Task: estimate the PET-OMat-S (machine-learned potential) result for Hf₃Fe₂In in P4/mmm, No. 123.
Answer: ΔHf -0.3 eV atom⁻¹